Formula, Space group, Theory, Result
InAu4Sr2Si3, P-4m2, DFT-r2SCAN, states at Fermi level with spin-orbit coupling 0.36 per eV per atom
Pt2YLa2, P4/mbm, DFT-r2SCAN, states at Fermi level with spin-orbit coupling 0.96 per eV per atom; cohesive energy with spin-orbit coupling 5.44 eV/atom